First-principles data

half-monolayer (2×1) phase of O in triply coordinated sites on Mo(110), surface Mo atom (bonded to O and 10 Mo, and to 2 F of the adsorbate; 1.1 Å below the adsorbate-free surface's top heavy atom) beside reacted ClF3 (split into Cl (on Mo) and 3 × F (on Mo)), coverage 0.89 per nm² / PBEsol ΔSCF on r2SCAN+rVV10 geometries (remark: its lab check passed, but had no case like this; other products may be lower) / Mo 3d5/2 core-level binding energy relative to EF (calibrated against one experimental peak): 228.51 eV / Mo 3d5/2 chemical shift referenced to the substrate's own Mo 3d5/2 line: 0.61 eV